With r2SCAN+D3(BJ)-ATM, we obtain for the (010) surface plane of CdMg₂Te₃ (space group Cc) (film thickness 20.5 Å) an EA of 3.43 eV.

With DFT-LDA, we obtain for a two-dimensional crystal of C₂FKO₆Pb₂ (space group P6₃/mmc) (1 monolayer) an EA of 2.27 eV.

Calculations on the (112̄0) surface plane of Cd₂S₂TeZn (space group P3m1) (film thickness 10.4 Å) with DFT-LDA yield an EA of 4.19 eV.

With HSEsol+SOC, we obtain for the (010) surface of Cs2OsO2F4 (space group C2/m) (12.6 Å film) an EA of 3.48 eV.

With GGA-PBEsol, we obtain for the (112̄0) surface plane of AuFeO₆Sr₂ (space group R3̄) (film thickness 5.6 Å) (remark: not the ground state) an EA of 4.94 eV.

With r²SCAN, we obtain for the (11-20) surface of MgLa2SnO6 (space group R-3) (8.5 Å film) an EA of 2.99 eV.

Calculations on the (11-20) surface of CsRbLa2O4 (space group P-6m2) (3.7 Å film) with DFT-LDA yield an EA of 1.29 eV.

With SCAN, we obtain for the (110) surface plane of antimony thiophosphate (SbPS₄) (space group C222₁) (film thickness 10.9 Å) (remark: doubtful: the cells may differ in a second way, such as a distortion that only some of them made, so their differences needn't come from the stated change) an EA of 4.04 eV.